DFT-r2SCAN predicts that delafossite CuGaO₂ has an E_f of -1.51 eV per atom.
DFT-HSE06 gives Bi4 S12 Si3 [#220] a calculated minimum vertical gap between the valence and conduction bands of 2.54 eV and a calculated E_g (with SOC) of 1.84 eV.
DFT-r2SCAN predicts that rock-salt YN [Fm-3m] has a mass density of 5.82 g/cm³, a signed distance to the hull of all other phases (positive above) of -335 meV per atom and a cohesive energy of 6.42 eV per atom. Measurements on it find a density of 5.9 g/cm³ and a cohesive energy of 1197 kJ/mol, or 6.203 eV per atom (heats of formation).
r2SCAN+rVV10 predicts that Cs2 Cu1 Se4 Ta1 [#1] has a mass density of 5.08 g/cm³, a signed distance to the hull of all other phases (positive above) of 52 meV per atom and a cohesive energy of 4.21 eV per atom.
DFT-r2SCAN predicts that an Al2 Pd2 Pt3(110) slab [#72] has a surface energy σ of 1.62 J/m².
DFT-r2SCAN predicts that Mg1 O5 Si2 [#15] has a net magnetization of 0.00 μ_B/atom.
DFT-r2SCAN gives Ir1 Ru1 [#187] (face: (0 0 1)) a Wulff-averaged surface energy of 2.95 J/m², an equilibrium crystal shape (ECS) flatness of 1.05, an elongation of the Wulff shape of 1, a Wadell sphericity of the Wulff polyhedron of 0.95, an energy of formation of a 5 nm nanocrystal of 0.291 eV per atom and a relative area of the {0001} form in the equilibrium morphology of 17 %.
DFT-r2SCAN predicts that B1 Cu1 S2 [#33] has an E_f of -0.43 eV per atom.
DFT-r2SCAN predicts that ordered W₀.₈Mo₀.₂ [#139] has a mass density of 17.41 g/cm³, a signed distance to the hull of all other phases (positive above) of 3 meV per atom, a cohesive energy of 7.50 eV per atom and a density of states at the Fermi level of 0.43 per eV per atom.
DFT-r2SCAN gives Ga1 Ni2 Zn1 [#225] a calculated electronic band gap of 0.00 eV.
DFT-r2SCAN gives Hf1 Pt5 Sc1 [#123] a net magnetization of 0.00 μ_B/atom.
DFT-HSE06 gives Li1 O13 Sb1 Sn3 Zr2 [#4] a cell volume per atom of 11.8 Å³ per atom.
DFT-r2SCAN predicts that As3 Te1 Y4 [#221] has a cell volume per atom of 25.8 Å³ per atom.
r2SCAN+rVV10 predicts that K₂H₂C(OH)₂ [#2] (remark: with most of the surface rearranged) has a Wulff-averaged surface energy of 0.23 J/m², a largest {hkl} Wulff area fraction of 18 %, an equilibrium crystal shape (ECS) flatness of 1.01 and an energy of formation of a 5 nm nanocrystal of -0.960 eV per atom.
DFT-r2SCAN predicts that Sc3O4F [C2/m] has a mass density of 3.37 g/cm³, a signed distance to the hull of all other phases (positive above) of 44 meV per atom and a cohesive energy of 6.94 eV per atom.
DFT-r2SCAN predicts that Ba1 P4 Rh2 [#139] has a bulk modulus K of 119 GPa.
DFT-r2SCAN predicts that an Ag35 Sr1(112̄0) slab [#187] has an electron work function of 3.93 eV.
DFT-r2SCAN predicts that Au6 Ge6 K1 Sc4 Sr1 [#143] has a net magnetization of 0.00 μ_B/atom.
DD-r2SCANH with spin-orbit coupling gives Hf2 O10 Sn3 [#65] a DD-r2SCANH minimum direct gap minus fundamental gap of 0.00 eV.
DFT-r2SCAN predicts that Bi2 Lu1 Y1 [#166] has a mass density of 9.20 g/cm³, a signed distance to the hull of all other phases (positive above) of 0 meV per atom, a cohesive energy of 4.27 eV per atom and a density of states at the Fermi level of 0.11 per eV per atom.
DFT-r2SCAN predicts that S2 Sc2 Te1 [#70] has a net magnetization of 0.00 μ_B/atom.
DFT-r2SCAN predicts that Be1 Mg2 P4 Zn3 [#164] has a G-modulus of 46 GPa and a Young's modulus of 117 GPa.
DFT-r2SCAN predicts that Al1 Co1 Pt2 [#123] has a cell volume per atom of 13.8 Å³ per atom.
DFT-r2SCAN gives a neutral vacancy on the nitrogen sublattice in Ca1 Ga1 N1 [#129] (nitrogen chemical potential at its upper limit) an E_f of 1.42 eV.
DFT-r2SCAN gives MgHg4SeS4 [I-4] an ε_∞ (r2SCAN) of 8.33.
DFT-r2SCAN gives an Ag1 Ba2 Cs1 F2 Hg2 Se2 Te2(110) slab [#8] a surface energy σ of 0.34 J/m².
a learned potential (on structures that it relaxed and DFT didn't) gives ZnO2 [Pa-3] (ion: O, by: vacancy, charge: 0, directions: 3) a migration barrier for O by vacancies in a neutral cell in all three directions, by a learned potential of 1.99 eV.
DFT-r2SCAN gives the (10-11) surface of TiO [P-62m] a surface energy σ of 1.73 J/m².
DFT-r2SCAN gives a neutral vacancy on the silver sublattice in Ag1 In1 S3 Se1 Sn1 [#46] a vacancy-induced change in total magnetic moment of 0.00 μB.
DFT-r2SCAN predicts that Li1 O16 V7 [#6] (remark: the magnetic order is undecided) has a net magnetization of 0.17 μ_B/atom.
DFT-r2SCAN predicts that a Mg1 Se1(150) slab [#63] has a surface energy σ of 0.27 J/m².
DFT-HSE06 gives B7O2N5F2 [P21] a calculated minimum vertical gap between the valence and conduction bands of 6.12 eV.